Calculated properties

monoclinic diindium trisulfide (Cc); rev-vdW-DF2; mean electron effective mass: 0.19 electron masses